First-principles data

According to rev-vdW-DF2, SiH₂I on the Si-terminated CoSi₂(111) surface bearing 1.3 N,N′-diisopropylacetamidinate ligands per nm² (1.49 nm² cell, iPr-amd: N,N'-diisopropylacetamidinate) (remark: this method missed its lab check on clean surfaces) has a formation energy relative to SiH₄(g), HI(g) and H₂(g) of -1.78 eV.

According to PBEsol on r²SCAN+rVV10 geometries, (Na, Nb) co-substituted perovskite SrTiO₃ (1 Na on Sr sites and 1 Nb on Ti sites per 8 formula units) (monoclinic Cm, one special quasirandom structure, stress-free, pseudocubic axes a ≤ b ≤ c) (remark: this method missed its lab check) has an ε∞ along a of 6.00, an ε∞ along b of 6.04 and a c-axis electronic dielectric constant of 6.04.